Calculated properties

Co(CO)$_3$(NO)(ads) on (Co,Si)-terminated CoSi(100) with CH$_3$(ads) already present at 5.1 nm⁻², lateral cell area: 1.17 nm² by rev-vdW-DF2 (remark: the surface itself rearranges; the layer rearranges into a higher form than its reference, and a lower one may exist; an adsorbed state may be short-lived) -> shortest adsorbate-to-substrate O–Co bond distance 1.99 Å, r$_{max}$(Co–C), adsorbate-internal bonds 2.33 Å, r$_{max}$(C–O), adsorbate-internal bonds 1.18 Å, Co–N bond length in the adsorbate 1.97 Å, N–O bond length in the adsorbate 1.58 Å
PFO/Co(0001) adsorption system by rev-vdW-DF2 -> shortest adsorbate-to-substrate O–Co bond distance 2.06 Å, shortest adsorbate-to-substrate P–Co bond distance 2.16 Å, O–P bond length in the adsorbate 1.54 Å, P–F bond length in the adsorbate 1.59 Å